As1 P1 S3 [Ima2, No. 46] by r2SCAN+rVV10 → effective mass of holes in the b direction 0.78 m_0, effective hole mass parallel to a 1.0 m_0, c-axis hole effective mass 1.8 m_0
C₁₂H₁₆BrNO₃ [P1̄, No. 2] by r2SCAN + SOC → spin-orbit-induced spin splitting in the valence band 0.00 meV, VB spin-splitting coefficient α 0.00 eV Å, conduction-electron spin splitting 0.00 meV, conduction band spin splitting parameter α_c 0.00 eV Å
Pd1 Rh3 Te8 [C2/m, No. 12] by r2SCAN+rVV10 (remark: metallic, and in good metals electrons carry most of the heat) → B/G ratio 2.33, compressional wave velocity 3.36 km s⁻¹, transverse elastic wave velocity v_t 1.75 km s⁻¹, v_m 1.96 km s⁻¹, Debye temp. 202 K, minimum phonon thermal conductivity 0.46 W m-1 K-1
Mn3 Pt12 Ti1 [P4/mmm, No. 123] by r2SCAN → shear modulus 96.7 GPa, modulus of elasticity in tension 255 GPa, Poisson's coefficient ν 0.32, volumetric mass density 17.7 g/cm3, bulk modulus 234 GPa, A^U 0.33
Ca3 Ge1 Pd3 [Cmcm, No. 63] by r2SCAN → unscreened plasma frequency 3.21 eV, rms Fermi velocity ⟨v_F²⟩^(1/2) 3.96 ×10⁵ m/s, product of resistivity and mean free path 20.4 ×10⁻¹⁶ Ω m², min. plasma freq. 2.19 eV, largest principal plasma frequency 3.81 eV, ρλ along the most favorable axis 16.2 ×10⁻¹⁶ Ω m²
Ag3CuF6 [P21/c] by r2SCAN → second-order elastic constant C44 13.5 GPa, second-order elastic constant C55 10.3 GPa, second-order elastic constant C66 14.6 GPa, second-order elastic constant C15 1.3 GPa, second-order elastic constant C25 -2.1 GPa, second-order elastic constant C35 10.8 GPa
Pt8Cu2Al [C2/m] by r2SCAN → σ_abs/V for a small spherical nanoparticle in water at λ = 400–700 nm 13 μm²/μm³, σ_abs/V for a small spherical nanoparticle in water at λ = 700–1350 nm 2.8 μm²/μm³
Ba2 Fe1 O6 Zr1 [Fm3̄m, No. 225] by r2SCAN+U → total magnetic moment per atom 0.00 Bohr magnetons per atom